Calculated properties

With r2SCAN+rVV10, we obtain for a surface Mo atom (bonded to 10 Mo, and to 2 N of the adsorbate; level with the adsorbate-free surface's top heavy atom; one of 2 alike) beside intact adsorbed N2 on clean (110) surface of molybdenum (at a coverage of 0.89/nm²) a smallest bond length d(Mo–Mo) of 2.67 angstrom, a Mo-Mo bond length (max) of 3.27 angstrom and a substrate–adsorbate bond distance d(Mo–N) of 2.19 angstrom.